Calculated properties

Formula, Symmetry, System, Theory, Remark, Computed minimum direct energy gap [eV]
YScAlN3 (yttrium scandium aluminum nitride), P3m1, -3% biaxial (0001) strain at constant perpendicular cell length, DFT (LDA), doubtful: the gap is so narrow that the bands may be crossed or inverted, 1.209